Calculated properties

Within r2SCAN, monoclinic Ca4 Ga1 Ir1 (space group C2/c, #15) is found to have a real part of the dielectric constant at a wavelength of 633 nm of -6.3 and an ε2 at 633 nm of 12.

La2RhIr3Ge4 (space group P-4m2) was studied in r2SCAN, where its stiffness coefficient c11 equals 221 GPa, its stiffness coefficient c12 equals 121 GPa, its stiffness coefficient c13 equals 124 GPa, its stiffness coefficient c33 equals 229 GPa, its stiffness coefficient c44 equals 65.3 GPa and its stiffness coefficient c66 equals 46.8 GPa.

PbCl2-type BaBrCl (space group Pnma, #62) was studied in r2SCAN+rVV10, where its average QTAIM atomic volume of Ba equals 27.1 Å³, its average QTAIM atomic volume of Br equals 36.0 Å³ and its average QTAIM atomic volume of Cl equals 33.9 Å³.

tetragonal Ag1 Ir2 Y5 (space group I4/mcm, #140) was studied in r2SCAN, where its real part of the dielectric constant at a wavelength of 633 nm equals -5.4 and its ε2 at 633 nm equals 17.

Within r2SCAN, ScV3B8 (space group P6/mmm) is found to have a calculated electronic band gap of 0.0 eV.

orthorhombic Bi2 Te1 Zr3 (space group Cmcm, #63) was studied in r2SCAN, where its Zr 4d orbital occupancy per atom equals 3.2, its occupied Zr 4d band centre relative to EF equals -2.06 eV, its Bi 6s orbital occupancy per atom equals 1.7, its occupied Bi 6s band centre relative to EF equals -11.35 eV, its Bi 6p orbital occupancy per atom equals 3.5 and its occupied Bi 6p band centre relative to EF equals -3.08 eV.

monoclinic Fe1 Rb1 S2 (space group C2/c, #15) was studied in r2SCAN+rVV10, where its magnetization M equals 0.0 μB per atom.

Within r2SCAN, cubic F6 Hf1 Pd1 (space group Fm-3m, #225) is found to have a quadrupole asymmetry parameter for fluorine of 0.00.

Within r2SCAN shifted to the HSE06 gap, monoclinic Al1 Ca2 O6 Os1 (space group P21/c, #14) is found to have a calculated absorption onset energy minus bandgap of 0.51 eV, a direct absorption onset at α = 10 μm⁻¹ of 2.82 eV, an optical absorption coefficient for vertical transitions at a wavelength of 589 nm of 0.00 per μm and a maximum theoretical PV efficiency for a 0.5-micrometer-thick absorber (direct absorption only) of 8.2 %.

La2MnInSe5 (space group Cmc21) was studied in r2SCAN+rVV10, where its magnetization M equals 0.0 μB per atom.

CsH2ICl8 (space group P-1) was studied in r2SCAN+rVV10, where its hull distance equals 8 meV/atom, its E_coh per atom equals 2.24 eV/atom, its mass per unit volume equals 2.91 g/cm³ and its formation enthalpy with spin-orbit coupling equals -0.790 eV/atom.

tetragonal Rh2 Si1 Ta1 (space group I4/mmm, #139) was studied in r2SCAN, where its average net Bader charge per Rh atom equals -0.68 e, its average net Bader charge per Ta atom equals 1.46 e and its average net Bader charge per Si atom equals -0.10 e.

Bi3SbTe6 (space group P21/m) was studied in r2SCAN+rVV10, where its Te 5s orbital occupancy per atom equals 1.9, its band center ε_5s − E_VBM of occupied Te states equals -10.61 eV, its Te 5p orbital occupancy per atom equals 4.3 and its band center ε_5p − E_VBM of occupied Te states equals -2.11 eV.

monoclinic Ag6 In2 Mg3 (space group C2/m, #12) was studied in r2SCAN, where its real part of the dielectric constant at a wavelength of 633 nm equals -11 and its ε2 at 633 nm equals 24.

orthorhombic Co5 Zn7 Zr1 (space group Imm2, #44) was studied in r2SCAN, where its heat of formation equals -0.1 eV/atom.

Within r2SCAN+rVV10, tetragonal Bi2 Cu2 In1 O4 S2 (space group I4/mmm, #139) is found to have a cell volume per atom of 15 Å³ per atom.